Within HSE, interstitial Cl in amorphous In-Ga-Zn oxide (In:Ga:Zn = 5:1:6) (mean over sites) (remark: a learned potential made the glass; not checked against measurements; a lower hop is often missed; one hop doesn't show how mobile it is) is found to have a lowest single-hop barrier (charge -1, Cl moves to another place) of 1.57 eV.
Within RPBE, fcc Cu Σ5(310)[001] STGB (Au on a host site at the boundary) (boundary area 0.20 nm² per gold atom, laterally clamped tension normal to the boundary at 0 K, bicrystal with 40 sites, least width 3.6 Å, boundary spacing 12 Å, clean bicrystal length as gauge length, tension counted positive) (remark: not fully relaxed) is found to have a normal stress (at 18% strain) of 7.6 GPa.
Within HSE06-D3(BJ)//r²SCAN+rVV10, the reaction NH2* + H2O2 → OOH* + NH3 (surface group's replacement) on GaN (101̄0) facet with one Ga–NH₂ bond per top Ga and one N–H bond per top N (calculated in a cell of 0.99 square nanometers) (remark: not checked against measurements) is found to have an adsorption energy before reaction (negative if bound) of -0.84 eV, a reaction energy (from the separated reactants to the separated products) of -0.43 eV, a reaction energy (from the separated reactants to the separated products, at the best site found) of -0.69 eV and a reaction energy (from the separated reactants to the adsorbed products, before desorption) of 0.09 eV.
Within r²SCAN ΔSCF, an O atom (neighbours In at 2.03 Å (which has 4 O), In at 2.05 Å (4 O), In at 2.17 Å (6 O); 2.59 Å from the defect) at an O vacancy (charge +2; the missing O was bonded to 4 In; nearest metals In at 2.4 Å, In at 2.5 Å, In at 2.5 Å, In at 2.7 Å and Zn at 3.5 Å) in amorphous In-Zn-O with In:Zn = 2:1 (remark: not checked against measurements; a learned potential made the glass; without the cell's charged background, about 0.2 eV higher per unit of positive charge) is found to have a core-level O 1s binding-energy shift (relative to its element's mean in the defect-free film) of 0.24 eV.
Within r²SCAN, MgF2 (P42/mnm) (rutile-type structure, in tension along [001], other stresses relaxed) is found to have a transverse strain (perpendicular to the load and to [100], at 1% tensile strain) of -0.3 %, a transverse strain (perpendicular to the load and to [100], at 2.5% tensile strain) of -0.7 %, a transverse strain (perpendicular to the load and to [100], at 5% tensile strain) of -1.3 %, a transverse strain (perpendicular to the load and to [100], at 7.5% tensile strain) of -2.0 %, a transverse strain (perpendicular to the load and to [100], at 10% tensile strain) of -2.5 % and a transverse strain (perpendicular to the load and to [100], at 12.5% tensile strain) of -3.1 %.
the reaction Mo((CH3)3CN)2(N(CH3)2)2(g) + 2 SiH3N(CH3)2(g) → MoSi2(s) + 2 CH3C(CH2)CH3(g) + 2 CH3NCH2(g) + 4 HCN(g) + 9 H2(g) was studied in r²SCAN+rVV10//rev-vdW-DF2 (remark: this method missed its lab check, putting depositions too far uphill), where its electronic reaction energy equals 11.18 eV, its reaction free energy with each gas at 1 bar (200 °C) equals 0.17 eV, its reaction free energy with each gas at 1 bar (300 °C) equals -1.72 eV and its reaction free energy with each gas at 1 bar (400 °C) equals -3.63 eV.
Within HSE, the N–N complex (N_O–N_O) in HfZrO₄ (No. 7) (polar orthorhombic phase, Hf and Zr in alternate (001) planes, charge +3, spin 1/2, on the O site with 2 Hf and 1 Zr at a mean 2.11 Å and the O site with 2 Hf and 2 Zr at a mean 2.19 Å, about C1 symmetry, nucleus: O with 1 Hf at 2.01 Å and 2 Zr at 2.05 to 2.13 Å, 2.89 Å from the atom with the most spin) (remark: the sign means little, as η is near 1) is found to have a quadrupole coupling eQVzz/h of ¹⁷O of 1.01 MHz and a field-gradient asymmetry η of 0.91.
Within optB88-vdW//rev-vdW-DF2, CH₃CH₂OH(ads) on Ru(0001) at a preadsorbed p-cymene coverage of 0.6 nm⁻² (1.59 nm² cell, cymene: p-cymene) (remark: the same calculation in rev-vdW-DF2 missed its lab check on clean surfaces; the clean surface's cell may differ in width) is found to have a change in adsorption energy from the clean surface (positive if weaker) of 0.07 eV.
Within HSE, an N vacancy near the interface of Si4O5N2 on Si(001) (3.0 Å into the amorphous Si4O5N2 from interface 2, at a site bonded to 3 Si) (remark: one site in one model; the defect moves or rebonds away from this site; its rebonding leaves an atom further out short of a bond; this method missed its lab check) is found to have a transition level above valence band of Si (+1/0) of 0.57 eV, a transition level below conduction band of Si (+1/0) of 0.56 eV, a transition level above valence band of amorphous Si4O5N2 (+1/0) of 2.88 eV, a transition level below conduction band of amorphous Si4O5N2 (+1/0) of 3.13 eV, a transition level above valence band of Si (0/-1) of 0.60 eV and a transition level below conduction band of Si (0/-1) of 0.52 eV.
Within CCSD(T)//ωB97X-D3(BJ), the bimolecular gas-phase exchange WO₂Cl₂ + Al(C₂H₅)₃ → WO₂(C₂H₅)Cl + Al(C₂H₅)₂Cl (remark: not checked against measurements) is found to have a reaction enthalpy at 298 K of -69.1 kJ/mol.
Within HISS, an O vacancy near the interface of SiO2 on Si3N4 (model 2) (0.6 Å deep in the a-SiO₂ layer measured from interface 1, bonded to 2 Si) (remark: one site in one model; a metastable level in HSE06; the same calculation in HSE06 missed its lab check) is found to have a transition level above valence band of amorphous Si3N4 (+2/+1) of 1.20 eV and a transition level above valence band of amorphous Si3N4 (+1/0) of 1.14 eV.
Within r²SCAN+rVV10 with PBEsol's Born charges and ε∞, TiO₂ (anatase, 16 f.u.) with Ti partially replaced by 1 In and 1 Sb (most stable ordering identified (P1), optimized at zero stress, undistorted anatase axes labeled so that a ≤ b, single-domain state at 0 K and fixed strain) (remark: this method missed its lab check; functionals disagree on whether it's polar; the cell is polar, so this may be a frozen ferroelectric's response) is found to have a mean static permittivity of 53.6, a static permittivity along a of 80.7, a static permittivity along b of 55.3 and a static permittivity along c of 24.9.
Within B3LYP-D4/C-PCM, the first transition state in the aqueous cleavage of the W-O bond of WO2(OH)-OWO2OH (a cluster model of WO3) by HBr (3 further explicit waters, etchant at 1 mol/L, its parts already together, a path on which the metal first binds the new group; at this point: W-Br forms) is found to have a W-O distance (bond to the leaving group) of 1.837 Å, a W-Br distance (forming bond) of 3.449 Å and an angle between the forming bond and the bond to the leaving group of 75 degrees.
W₄₅Si₃₀C₂₅ as a non-crystalline solid (from a melt-quench simulation) was studied in GGA-PBEsol (remark: some light atoms bonded to each other; not fully relaxed; a learned potential made the glass), where its density equals 12.2 g/cm³.
sulfur interstitial in the subsurface region of Rh(100) (1.7 sulfur atoms per nm², in the most stable of the sites lying 2.15 to 4.3 Å under the surface) was studied in RPBE on rescaled rev-vdW-DF2 geometries (remark: the same calculation in rev-vdW-DF2 missed its lab check on pure metals), where its absorption energy (S taken from gaseous H2S minus H2, negative if exothermic) equals 1.90 eV and its energy relative to S on the surface equals 4.24 eV.
Within r²SCAN, yttrium- and hydrogen-doped tetragonal Hf₀.₅Zr₀.₅O₂ (space group P42/nmc) with Y on 6.25% of the cation sites and H on 3.12% of the anion sites (relaxed lattice parameters and positions (zero stress), one Hf₁₅Zr₁₅Y₂O₆₂H₂ SQS, no configurational averaging) (remark: not checked against measurements; the tetragonal cell is distorted, and is tetragonal only on average) is found to have a calculated band gap (counting any defect levels) of 4.56 eV.